a calcium titanate (001)/silicon(110) stack was studied in r²SCAN+rVV10 with HSE06 band edges, where its valence offset (film less substrate) equals -3.55 eV and its conduction offset (film less substrate) equals -0.735 eV. Within r²SCAN+rVV10 with HSE06 band edges, a lead zirconate (001)/Sr3As4(110) stack is found to have a valence offset (film less substrate) of -2.14 eV and a conduction offset (film less substrate) of 0.263 eV. a CsS(011)/strontium yttrium oxide (100) stack was studied in r²SCAN+rVV10 with HSE06 band edges, where its valence offset (film less substrate) equals 1.37 eV and its conduction offset (film less substrate) equals -1.23 eV. an indium antimonide (110)/iron monosilicide (110) stack was studied in r²SCAN+rVV10 with HSE06 band edges, where its valence offset (film less substrate) equals 0.272 eV and its conduction offset (film less substrate) equals -1.09 eV. P-3m1 HfS2(0001) on C2/m MnPS3(001) was studied in r²SCAN+rVV10 with HSE06 band edges, where its valence offset (film less substrate) equals 0.186 eV and its conduction offset (film less substrate) equals -0.955 eV. Cc Cu2GeSe3(010) on I-42d CuInS2(110) was studied in r²SCAN+rVV10 with HSE06 band edges, where its valence offset (film less substrate) equals 0.739 eV and its conduction offset (film less substrate) equals 0.0343 eV. a zinc tungstate (010)/ScAlN2(010) [wurtzite (10-10)] stack, fit 2 was studied in r²SCAN+rVV10 with HSE06 band edges, where its valence offset (film less substrate) equals -2.83 eV and its conduction offset (film less substrate) equals -2.69 eV. P63/mmc WSe2(0001) on F-43m AlSb(111)B was studied in r²SCAN+rVV10 with HSE06 band edges, where its valence offset (film less substrate) equals -0.812 eV and its conduction offset (film less substrate) equals -0.950 eV. Within r²SCAN+rVV10 with HSE06 band edges, a hexagonal gallium nitride (10-10)/copper selenophosphate (110) stack is found to have a valence offset (film less substrate) of -1.45 eV and a conduction offset (film less substrate) of 0.675 eV. Within r²SCAN+rVV10 with HSE06 band edges, a strontium dialuminate (001)/CdZnTe2(112) [zincblende (110)] stack, fit 2 is found to have a valence offset (film less substrate) of -2.45 eV and a conduction offset (film less substrate) of 1.62 eV. Within r²SCAN+rVV10 with HSE06 band edges, an indium nitride (11-20)/hexagonal molybdenum disulfide (0001) stack is found to have a valence offset (film less substrate) of 0.0609 eV and a conduction offset (film less substrate) of -0.701 eV. a strontium titanate (110)/bismuth telluride (0001) stack was studied in r²SCAN+rVV10 with HSE06 band edges, where its valence offset (film less substrate) equals -1.86 eV and its conduction offset (film less substrate) equals 1.21 eV. Within r²SCAN+rVV10 with HSE06 band edges, a cesium zirconium chloride (111)/tin disulfide (0001) stack is found to have a valence offset (film less substrate) of -0.489 eV and a conduction offset (film less substrate) of 2.15 eV. Within r²SCAN+rVV10 with HSE06 band edges, a BaB2Se6(001)/Si3Ge(112) [diamond structure (110)] stack is found to have a valence offset (film less substrate) of -0.561 eV and a conduction offset (film less substrate) of 1.20 eV. Within r²SCAN+rVV10 with HSE06 band edges, a Ga2AsP(100) [zincblende (110)]/zinc metavanadate (001) stack is found to have a valence offset (film less substrate) of 2.31 eV and a conduction offset (film less substrate) of 0.488 eV. Within r²SCAN+rVV10 with HSE06 band edges, a germanium monosulfide (100)/barium triselenide (100) stack is found to have a valence offset (film less substrate) of 1.10 eV and a conduction offset (film less substrate) of 0.931 eV.